Crystal  Symmetry  Method  Result
Mn$_{2}$Zn$_{3}$O$_{7}$  Cmc2$_{1}$, #36  r2SCAN+U shifted to the HSE06 gap  computed onset energy in excess of the band gap E$_{g}$ 0.45 eV; threshold energy for direct absorption of 10 per micrometer 2.74 eV; 589 nm absorption coefficient due to k-conserving transitions 0.11 per μm; ideal PCE at 0.5 μm absorber thickness (direct transitions only) 12.5 %
CdMg$_{2}$Cs$_{3}$Cl$_{9}$  P$\bar{3}$m1, #164  r2SCAN+rVV10  hull distance 9 meV atom⁻¹; E$_{coh}$ 3.45 eV per atom; calculated density 3.67 g/cm3
Mg$_{3}$K$_{4}$F$_{10}$  I4/mmm, #139  r2SCAN  shortest Mg–F distance 1.99 Å; shortest K–F distance 2.62 Å
BiCo2GaS6  P21/m  r2SCAN  C11 99.1 GPa; C12 29.9 GPa; C13 26.1 GPa; C22 174 GPa; C23 38.1 GPa; C33 120 GPa
Au$_{3}$SrBa$_{3}$  P2$_{1}$/m, #11  r2SCAN  mean atomic volume 40.6 A^3/atom
Cu$_{3}$Pd$_{4}$Mg$_{2}$  C2/m, #12  r2SCAN  C$_{abs}$/V of a small sphere in water (400–700 nm) 23 μm²/μm³; C$_{abs}$/V of a small sphere in water (700–1350 nm) 5.1 μm²/μm³
CrBiTeO$_{6}$  P$\bar{3}$1c, #163  HSE06  computed bandgap 3.67 eV
RhRuLaSi$_{2}$  I$\bar{4}$m2, #119  HSE06  computed bandgap 0.00 eV